Density: calculated and measured

sinnerite (Cu6As4S9)
- calculated, r2SCAN+rVV10: 4.53 g/cm³
- calculated, DFT-r2SCAN: 4.46 g/cm³
- experiment: 4.46 g/cm³ (sinnerite, synthetic, calculated from cell, X-ray cell)

shandite-type Rh3Pb2S2
- calculated, DFT-r2SCAN: 9.82 g/cm³
- calculated, DFT-PBE: 9.55 g/cm³
- calculated, DFT-PBEsol: 10.06 g/cm³
- experiment: 9.85 g/cm³ (rhodplumsite)
- experiment: 9.74 g/cm³ (rhodplumsite)

chalcopyrite CdSiAs2 (I-42d)
- calculated, DFT-r2SCAN: 5.033 g/cm³
- calculated, DFT-HSE06: 5.03 g/cm³
- calculated, DFT-PBEsol: 5.074 g/cm³
- experiment: 5.12 g/cm³ (chalcopyrite, 298 K, X-ray)

RhAs (Pnma)
- calculated, DFT (LDA): 9.84 g/cm³
- calculated, DFT-HSE06: 9.67 g/cm³
- calculated, DFT-PBEsol: 9.65 g/cm³
- experiment: 9.72 g/cm³ (cherepanovite)